{"formula": "m-hafnium oxide", "case": "substitutional Lu impurity at the Hf site next to an interstitial Cu atom, charge +1, spin 1/2, about C1 symmetry, nucleus: O with 1 Cu at 1.90 Å, 2 Hf at 2.13 to 2.15 Å and 1 Lu at 2.28 Å, 1.9 Å from the atom with the most spin", "xc": "r2SCAN on HSE06 geometries", "¹⁷O quadrupolar coupling constant CQ [MHz]": -4.04, "local spin population from Voronoi analysis [electrons]": 0.105}
{"formula": "alpha-alumina", "case": "substitutional C impurity at the Al site next to a substitutional La impurity at the Al site, charge +2, spin 1/2, about C1 symmetry, nucleus: O with 3 Al at 1.79 to 1.98 Å, 2.08 Å from the atom with the most spin", "xc": "r2SCAN on HSE06 geometries", "remark": "the sign means little, as η is near 1", "¹⁷O quadrupolar coupling constant CQ [MHz]": 6.64}
{"formula": "hafnon (hafnium silicate)", "case": "substitutional P impurity at the Si site next to a substitutional Ti impurity at the Hf site, charge -2, spin 1/2, about C1 symmetry, nucleus: O with 1 P at 1.57 Å, 1 Hf at 2.10 Å and 1 Ti at 2.55 Å, 2.55 Å from the atom with the most spin", "xc": "r2SCAN on HSE06 geometries", "¹⁷O quadrupolar coupling constant CQ [MHz]": -5.30, "local spin population from Voronoi analysis [electrons]": 0.005}
{"formula": "hexagonal La2O3", "sg": "P-3m1", "case": "Ge on La's site next to Y on La's site, charge 0, spin 1/2, about Cs symmetry, nucleus: O with 1 Ge at 1.93 Å and 3 La at 2.51 to 2.53 Å, 1.93 Å from the atom with the most spin, mean of 2 alike", "xc": "r2SCAN on HSE06 geometries", "remark": "this charge is never the stable one", "¹⁷O quadrupolar coupling constant CQ [MHz]": -4.54, "local spin population from Voronoi analysis [electrons]": 0.136}
{"formula": "rutile germanium dioxide", "sg": "P4_2/mnm, No. 136", "case": "substitutional Si impurity at the Ge site next to a Ge vacancy, charge -2, spin 1, about C1 symmetry, nucleus: O with 2 Ge at 1.90 to 1.91 Å, with the most spin", "xc": "DD-PBE0 on HSE06 geometries", "remark": "the sign means little, as η is near 1", "¹⁷O quadrupolar coupling constant CQ [MHz]": -13.4}
{"formula": "monoclinic gallium oxide", "case": "substitutional Hf impurity at the Ga site next to a substitutional Li impurity at the Ga site, charge 0, spin 1/2, on the Ga site with 6 O at a mean 2.00 Å and the Ga site with 6 O at a mean 2.00 Å, about C1 symmetry, nucleus: O with 3 Ga at 1.84 to 1.96 Å, 2.99 Å from the atom with the most spin", "xc": "r2SCAN on HSE06 geometries", "¹⁷O quadrupolar coupling constant CQ [MHz]": 4.28, "local spin population from Voronoi analysis [electrons]": 0.041}
{"formula": "bixbyite indium oxide", "sg": "Ia-3, No. 206", "case": "substitutional Os impurity at the In site, charge +1, spin 1, on the In site with 6 O at a mean 2.18 Å, about Ci symmetry, nucleus: O with 1 Os at 1.99 Å and 3 In at 2.22 to 2.29 Å, 1.99 Å from the atom with the most spin, mean of 2 alike", "xc": "r2SCAN on HSE06 geometries", "¹⁷O quadrupolar coupling constant CQ [MHz]": -2.81, "local spin population from Voronoi analysis [electrons]": 0.111}
{"formula": "magnesium oxide (MgO)", "case": "substitutional vanadium impurity at the Mg site, charge +2, spin 1/2, about D4h symmetry, nucleus: O with 1 V at 1.90 Å and 5 Mg at 2.16 to 2.37 Å, 1.9 Å from the atom with the most spin, mean of 2 alike", "xc": "r2SCAN on HSE06 geometries", "¹⁷O quadrupolar coupling constant CQ [MHz]": -1.07, "local spin population from Voronoi analysis [electrons]": -0.028}